Compound & System & Method & Remark & Result \\
\hline
Al impurity at the coincidence-matched Ru(0001)/bilayer-graphene heterointerface & 0.82 nm² per solute atom, 13:16 coincidence of surface unit cells, 13.9° in-plane rotation, strain in graphene of -1% and -1% & r2SCAN+rVV10 & not checked against measurements; an idealized interface, with no sites tried inside the graphene & ΔE$_{seg}$^s, bulk Ru substitutional site → Ru fracture surface (negative if segregation is favored) -1.15 eV \\
Sn at the Ru(0001)/TiN(111) coincidence interface with Ti-terminated TiN & Γ = 1/1.01 atoms/nm², 16:13 interface supercell, twisted by 13.9°, TiN lattice strained 0.3% and 0.3% & DFT-r2SCAN & not checked against measurements; an idealized interface, with no sites tried inside the TiN; the conductor would break within itself first & surface segregation energy E$_{seg}$^surf relative to substitution in bulk Ru, solute on the TiN fracture surface (negative if bound) -1.71 eV \\
Ni at the coincidence-site interface formed by Ru(0001) and low (α) quartz SiO$_{2}$(0001) with O termination & Γ = 1/0.82 atoms/nm², 13:4 interface supercell, twisted by 13.9°, SiO$_{2}$ lattice strained -0.9% and -0.9% & DFT-r2SCAN & not checked against measurements; an idealized interface, with no sites tried inside the SiO2; the fracture surfaces are metastable; the bare oxygen-rich face may have a lower form & ΔE$_{seg}$^s, bulk Ru substitutional site → Ru fracture surface (negative if segregation is favored) -0.50 eV \\
Pd impurity in the Σ7 (0001) twist GB of hcp Ru & solute coverage of one atom per 1.33 nm² & DFT-r2SCAN & not checked against measurements & E(solute at its most stable site on either fracture surface) − E(solute on a substitutional site in bulk Ru) -0.85 eV \\
Zr at the Ru(0001)/Si-terminated 3C-SiC(111) coincidence interface & Γ = 1/0.76 atoms/nm², 4:3 interface supercell, twisted by 30°, SiC lattice strained 1.4% and 1.4% & DFT-r2SCAN & not checked against measurements; an idealized interface, with no sites tried inside the SiC; a lower, rearranged form on a fracture surface isn't counted; includes a transfer of charge that parted faces wouldn't have & surface segregation energy E$_{seg}$^surf relative to substitution in bulk Ru, solute on the SiC fracture surface (negative if bound) 0.13 eV \\